| Crystal | Space group | System | Method | Remark | Result |
|---|---|---|---|---|---|
| scandium niobate (ScNbO4) | Pnc2 | Sb_Nb, 1-in-8 replacement | DFT (PBEsol) | - | substitution energy 4.6 eV |
| Ta2WS5Se | Cm | 2D sheet, 1-layer-thick film | r2SCAN+D3(BJ) | doubtful | work function 5.9 eV |
| Cd2HgSe2Te | P3m1 | - | Stillinger-Weber (force field) | - | lowest optical phonon at the zone centre (negative if imaginary) 42.49 cm⁻¹ |
| VMoSiGe3 | Cm | - | DFT (r2SCAN) | - | calculated band gap 0.0 eV |
| KRuO3 | R-3m | - | rSCAN | - | calculated band gap 0.0 eV |
| HfAgZn14 | Amm2 | neutral v_Zn (next to 12 Zn), supercell size: 32 atoms | optB88-vdW | - | density of states within about 0.4 eV of the Fermi level 0.324 states/eV per atom |
| Ta4Ga2N | Pbam | - | PET-MAD-S 1.6 (machine-learned potential) | - | lowest optical phonon at the zone centre (negative if imaginary) 42.05 cm⁻¹ |
| VPt5Ni6 (0 0 1) | Immm | film 5.6 angstroms in thickness | DFT (PBEsol) | - | work function 5.3 eV |
| ScSH (11-20) | P-6m2 | film 3.5 angstroms in thickness | hybrid DFT (HSE06) | - | electron affinity 5.4 eV |
| K3WS4 (0 0 1) | I-43m | film 7.6 angstroms in thickness | hybrid DFT (HSE06) | doubtful | density of states within about 0.2 eV of the Fermi level 0.620 states/eV per atom |
| RhTeCl | C2/m | 2D sheet, 2L | HSE06+D3(BJ) | - | mean electron mass 0.44 m_e |
| Ag3AuSe2 | R32 | (10-10) surface, 8.4 Å film | DFT (PBEsol) | - | electron affinity 5.0 eV |